Simulation summary

compound & space group & system & method & result \\
\hline
Ni$_2$ZnSi & P4/mmm & - & RPA on RPBE's orbitals, for r2SCAN's lowest face & surface energy γ (RPA) 1.55 J/m² \\
CoNi$_7$Si$_8$ (001) surface & P$\bar{1}$ & nonmagnetic calculation & r2SCAN & work function Φ 4.79 eV \\
BaLa$_2$O$_2$N & P$\bar{3}$m1 & - & r2SCAN+rVV10 & ρ 6.89 g/cm^3; ΔE vs. competing phases -1 meV/atom; crystal binding energy relative to isolated atoms 6.11 eV atom⁻¹; total density of states (TDOS) at E$_F$ 0.23 per eV per atom \\
Ba$_4$In$_3$TcO$_{12}$ & Im$\bar{3}$m & - & HSE06 & calculated VBM–CBM gap 0.92 eV \\
In$_{14}$Ge$_6$SeS$_{28}$ (001) surface & P$\bar{1}$ & - & r2SCAN & surface energy 0.18 J/m² \\
MnRh$_2$Ga$_2$Al$_2$ (01$\bar{1}$5) surface & R$\bar{3}$m & - & the study of adsorption in HSE06+D4 (starting from r2SCAN's structures) & HSE06+D4 adsorption energy of hydrogen -0.45 eV \\
MoPt2-type WPt$_2$ & - & - & PBEsol & mean E$_{vac}$ for a set of vacancies 2.17 eV \\
CrFe3Co4 & R-3m & - & r2SCAN & square root of the Fermi-surface average of v_F² 2.47 10⁵ m/s; a-axis plasma frequency 1.67 eV; plasma frequency for light polarized along b 1.67 eV; c-axis plasma energy ħω_p 1.75 eV \\
NaLiSc$_2$Hf$_4$S$_{12}$ & Cm & neutral sulfur vacancy, under sulfur-rich conditions & r2SCAN & formation energy E$_f$ 3.26 eV \\
Al3VO6 & R3 & - & r2SCAN+U & mean atomic volume 8.9 A^3/atom \\
K$_3$Sc$_3$PoSe$_5$ & P$\bar{6}$2m & neutral selenium vacancy & r2SCAN & change in total supercell magnetisation on introducing a vacancy 0.87 Bohr magnetons \\
ThCr2Si2-type SmNi2As2 & - & - & r2SCAN & ρ 8.52 g/cm^3; ΔE vs. competing phases 30 meV/atom; total density of states (TDOS) at E$_F$ 0.35 per eV per atom \\